DFT results

Compound & Space group & Method & Computed energy band gap [eV] \\
\hline
LiScO2 & #141 & HSE06 & 5.75 \\
beta-Ge3N4 & - & r2SCAN & 2.55 \\
LaMoO4 & #14 & DD-r2SCANH with spin-orbit coupling & 1.74 \\
GaAlBr4 & #52 & HSE06 & 4.97 \\